Calculated properties

Task: estimate the r²SCAN result for TaCo2Al5 [I4/mmm].
Answer: formation energy -0.4 eV/atom

Task: estimate the r²SCAN result for HfCrGe [P-62m].
Answer: mean energy of a set of vacancies 2.04 eV

Task: estimate the the RPA on formation and cohesion (on r²SCAN's orbitals) result for β-NaFeO2-type magnesium silicon nitride.
Answer: formation energy by the RPA -1.32 eV per atom and cohesive energy by the RPA 5.16 eV per atom

Task: estimate the derived from HSE06, and from the study of doping limits (r²SCAN, against HSE06's band edges) result for LiInSi2O6 [C2/c].
Answer: span between the two doping limits 2.89 eV

Q: What does GGA-PBEsol give for ZrTaN [P4/nmm] (compare: mixture)?
A: The volume in PBEsol is 14.17 Å³ per atom and the formation energy in PBEsol is -1.259 eV per atom.

Q: What does r²SCAN give for the (101) facet of ZrMoSi [Pnma]?
A: The work function is 3.7 eV.

Q: What does r²SCAN give for the (013) surface of ZrPdSb [Pnma]?
A: The surface energy is 1.2 J/m2.

Q: What does an optimally tuned hybrid with spin-orbit coupling give for delafossite CuInO2 [R-3m]?
A: The calculated band gap is 2.3 eV.